Calculations on the MgPtAgGa(110) surface [#216] (4.5 Å film) with HISS (remark: doubtful) yield a D(E) averaged from about 0.2 eV below to about 0.2 eV above E$_{F}$ of 0.379 states/eV per atom.
With PBEsol, we obtain for a neutral vacant Co site in CoCrP$_{2}$ [#26] (32-atom cell, from the pure elements) a formation energy E$_{f}$ of 1.89 eV.
With WC, we obtain for the BeCdSe$_{2}$(100) surface [#31] (9.7 Å film) a theoretical energy gap of 2.06 eV.
Calculations on the potassium tribromide(11$\bar{2}$0) surface [#166] (10.6 Å film) with r2SCAN yield an electron affinity χ of 4.27 eV.
Calculations on HfTi3Se8 [P-3m1] with LDA yield a D(E) averaged from about 0.4 eV below to about 0.4 eV above E$_{F}$ of 0.336 states/eV per atom.
Calculations on a neutral In vacancy (site 7 of 7) in In7GaSe8 [P3m1] (48-atom cell, from the pure elements) with LDA (remark: doubtful: it includes the strain energy of another functional's geometry) yield a formation energy E$_{f}$ of 2.54 eV.
Calculations on a Sn atom occupying an As lattice site in BaTaRuAs$_{2}$ [#119] (1 in 10) with BEEF-vdW (remark: doubtful: it includes the strain energy of another functional's geometry) yield a substitutional energy of 1.42 eV.
Calculations on Ti$_{5}$CrRh$_{4}$ [#123] with r2SCAN yield a cell volume per atom of 14.5 Å3/atom.
With r2SCAN, we obtain for Ag$_{3}$BiSe$_{4}$ [#12] an a of 11.01 angstrom, a length of lattice vector b of 8.083 angstrom and a c lattice constant of 4.188 angstrom.
With HSE06, we obtain for the MgSc$_{6}$Ir$_{5}$(001) surface [#71] (20.6 Å film) (remark: doubtful: it includes the strain energy of another functional's geometry) an E$_{surf}$ of 1.96 J m-2.
With HSE06, we obtain for the (010) surface of Mo2SiGe3 [Cm] (8.2 Å film) a theoretical energy gap of 0.00 eV.
Calculations on PdAg$_{3}$ [#59] with TASK yield a D(E) averaged from about 0.2 eV below to about 0.2 eV above E$_{F}$ of 0.223 states/eV per atom.
Calculations on Sn$_{7}$Ge$_{2}$Si$_{7}$ [#3] with r2SCAN yield an a of 5.956 angstrom, a length of lattice vector b of 5.987 angstrom and a c lattice constant of 11.89 angstrom.
Calculations on the (100) surface of Sn2Ge3C [Imm2] (3.9 Å film) with LDA yield an electron affinity χ of 4.13 eV.
Calculations on the Ba$_{4}$InO(001) surface [#88] (18.0 Å film) with PBEsol yield a WF of 2.12 eV.
With PBEsol, we obtain for AuGaTe$_{2}$ [#122] a cell volume per atom of 29.5 Å3/atom.
Calculations on Nb substituting for Hf in Hf3ZrC2 [R-3m] (1 in 12) with r2SCAN yield an a of 6.577 angstrom, a c lattice constant of 15.78 angstrom, an avg. dopant–NN distance (3 neighbors) of 2.197 angstrom and a volumetric strain based on volume per atom of -0.892 %.
With HSE12s, we obtain for the Ti$_{4}$WGe$_{3}$(101) surface [#140] (11.3 Å film) a theoretical energy gap of 0.00 eV.
With r2SCAN, we obtain for the Ti$_{3}$FeIr$_{2}$(110) surface [#123] (6.2 Å film) a D(E) averaged from about 0.2 eV below to about 0.2 eV above E$_{F}$ of 0.699 states/eV per atom, a spin polarisation of the electronic states near the Fermi level of -28.12 % and a largest on-site spin moment of 2.964 μ_B.
With PBEsol, we obtain for the CdSnZnO$_{3}$(010) surface [#11] (6.6 Å film) an E$_{vac}$ − E$_{VBM}$ of 5.04 eV.
Calculations on a neutral vacant Y site (site 2 of 2) in Y$_{2}$Au$_{2}$Sn [#136] (40-atom cell, from the pure elements) with PBEsol (remark: doubtful: this method may have relaxed the cell to another structure than the given one) yield a formation energy E$_{f}$ of 3.18 eV.
With PBEsol, we obtain for IrCo$_{5}$ [#8] (remark: without LO-TO splitting) a maximum zone-center phonon frequency (no LO-TO splitting) of 308 1/cm.
Calculations on a neutral Ta antisite on the Mo site (site 2 of 2) in VMo$_{2}$TaS$_{8}$ [#156] (36-atom cell) with HSE06+D3(BJ) (remark: doubtful) yield a D(E) averaged from about 0.4 eV below to about 0.4 eV above E$_{F}$ of 0.228 states/eV per atom, a spin polarisation of the electronic states near the Fermi level of 4.21 % and a net spin magnetisation per cell of 3.018 μ_B.
With r2SCAN, we obtain for the LaCoN$_{3}$(010) surface [#12] (8.0 Å film) an E$_{vac}$ − E$_{VBM}$ of 2.67 eV.